{"formula": "Lu-Cu-In compound LuCu4In", "sg": "F-43m", "case": "(331) surface plane", "xc": "DFT (r2SCAN)", "surface energy σ [J/m²]": 1.73}
{"formula": "(110) Ga4GeSb2Se surface", "sg": "I-42m", "xc": "r2SCAN+rVV10", "surface energy σ [J/m²]": 0.69}